Computed values

| compound | symmetry | case | functional | result |
|---|---|---|---|---|
| trigonal Ba₂SrScTi₂O₉ | No. 164 | - | HSE06 hybrid DFT | density of states within about 0.4 eV of the Fermi level 0.395 states/eV per atom |
| orthorhombic InZrN₂ | No. 74 | - | GGA-PBEsol | density of states within about 0.4 eV of the Fermi level 0.289 states/eV per atom; energy relative to the P4/mmm order 13.61 meV/atom |
| monoclinic Y₆As₅S | No. 12 | +3% biaxial strain parallel to (001) | LAK | density of states within about 0.4 eV of the Fermi level 0.173 states/eV per atom |
| tetragonal FeZn₂ | No. 139 | 120-degree spiral spin configuration | GGA-PBEsol | density of states within about 0.4 eV of the Fermi level 0.794 states/eV per atom; largest spin moment on one atom 2.197 μB; energy relative to the parallel start 253.5 meV per Fe atom |